r²SCAN predicts that interstitial Rh in alpha-Al2O3 in R-3c (charge +3) (remark: such values missed their lab check, which had only other elements) has an Al 2p binding energy shift relative to defect-free bulk in the initial-state approximation (single atom 1.1 Å from the defect centre) of 1.83 eV, a mean initial-state Al 2p binding energy shift of 3 atoms at 3.1 Å from the defect centre, relative to the pristine crystal of 1.23 eV, an Al 2p binding energy shift relative to defect-free bulk in the initial-state approximation (single atom 3.4 Å from the defect centre) of 1.27 eV and an Al 2p binding energy shift relative to defect-free bulk in the initial-state approximation (single atom 3.7 Å from the defect centre) of 1.27 eV.
r²SCAN predicts that P on Al's site in wurtzite AlN in P63mc (charge +2) (remark: such values missed their lab check, which had only other elements) has an initial-state Al 2p core-level binding energy shift relative to the pristine crystal, averaged over 8 atoms at 3.1 Å from the defect center (lower value of 2 inequivalent site types at that distance) of 1.18 eV and an aluminum 2p initial-state chemical shift in binding energy, referenced to the perfect lattice and averaged over the 4 atoms in the higher-valued of 2 distinct sets lying 3.1 Å from the centre of the defect of 1.23 eV.
r²SCAN predicts that a lanthanum vacancy in rhombohedral lanthanum aluminate (charge state -3) (remark: such values missed their lab check, which had only other elements) has a mean initial-state Al 2p binding energy shift of 5 atoms at 3.2 Å from the defect centre, relative to the pristine crystal of -0.30 eV.